Simulation summary

ordered ZrGe0.5Si0.5O4 [Cmmm] by PBEsol -> calculated band gap 1.3 eV
tantalum pentoxide [Pbam], [010], [100] shear strain component = +3.38% by PBEsol -> mean electron mass 0.70 electron masses